Simulation summary

* paratellurite (TeO2), Gd on the Te site: DFT (r2SCAN) distance from the Gd atom to its nearest neighbour, O (charge +2) 2.26 Å, displacement of the Gd atom from the lattice site (charge +2) 0.92 Å, distance from the Gd atom to its nearest neighbour, O (charge +1) 2.24 Å, displacement of the Gd atom from the lattice site (charge +1) 0.61 Å, distance from the Gd atom to its nearest neighbour, O (charge -1) 2.22 Å, displacement of the Gd atom from the lattice site (charge -1) 0.42 Å